Simulation summary

[r2SCAN+rVV10] defect chalcopyrite ZnGa2S4 in I-4, (102) surface: E_vac − E_VBM (semilocal DFT) = 6.83 eV, electron affinity Eea calculated with a semilocal XC functional = 3.79 eV
[DFT (r2SCAN)] farringtonite (Mg3(PO4)2), (10-1) surface: E_vac − E_VBM (semilocal DFT) = 8.46 eV, electron affinity Eea calculated with a semilocal XC functional = 2.56 eV
[r2SCAN+rVV10] BaNbO2N in P4/mmm, (201) surface, atoms: as cut: E_vac − E_VBM (semilocal DFT) = 3.28 eV, electron affinity Eea calculated with a semilocal XC functional = 3.07 eV
[r2SCAN+rVV10] Mg2HgCdSe4 in I-4, (110) surface: E_vac − E_VBM (semilocal DFT) = 6.20 eV, electron affinity Eea calculated with a semilocal XC functional = 4.59 eV
[r2SCAN+rVV10] MgZn2As2 in P-3m1, (10-11) surface: E_vac − E_VBM (semilocal DFT) = 4.15 eV, electron affinity Eea calculated with a semilocal XC functional = 3.59 eV